First-principles data

Within r2SCAN+rVV10, a neutral Ge vacancy (site 3 of 8) in SnGe4 in Cm (30-atom cell, Ge-rich) (remark: doubtful: it includes the strain energy of another functional's geometry) is found to have a defect formation energy of 2.12 eV.